{"formula": "SiO2 glass", "case": "one N2 molecule, at one cell's bottleneck, in a ring of 7 Si and 7 O atoms, centred 2.08 Å from the nearest atom of the undisturbed glass, closest contact N to O 2.65 Å", "xc": "transition-state theory on r2SCAN+rVV10", "remark": "not checked against measurements; a learned potential made the glass; uncertain by an order of magnitude or more", "log10 permeability coefficient (mol m⁻¹ s⁻¹ Pa⁻¹) for that cell at 25 °C, dilute gas": -29.4, "log10 permeability coefficient (mol m⁻¹ s⁻¹ Pa⁻¹) for that cell at 200 °C, dilute gas": -24.1, "log10 permeability coefficient (mol m⁻¹ s⁻¹ Pa⁻¹) for that cell at 400 °C, dilute gas": -21.4, "log10 permeability coefficient (mol m⁻¹ s⁻¹ Pa⁻¹) for that cell at 900 °C, dilute gas": -18.5}
{"formula": "amorphous organosilicate dielectric (SiCOH) averaging 0.67 methyl groups per silicon atom (simulated as Si27C18O45H54)", "case": "one He atom", "xc": "transition-state theory on PBE0-D3(BJ) on r2SCAN+rVV10 geometries", "remark": "not checked against measurements; the glass is a bond-switching model; uncertain by an order of magnitude or more; a real film may be far more permeable; in some cells the gas only turns or shifts at the saddle, or a lower path may be missing, or what the saddle joins is unconfirmed, or the barrier is only a lower bound for its path", "log10 P (P in mol m⁻¹ s⁻¹ Pa⁻¹, dilute gas, 25 °C, median of 5 cells)": -13.9, "log10 P (P in mol m⁻¹ s⁻¹ Pa⁻¹, dilute gas, 200 °C, median of 5 cells)": -13.4, "log10 P (P in mol m⁻¹ s⁻¹ Pa⁻¹, dilute gas, 400 °C, median of 5 cells)": -13.1}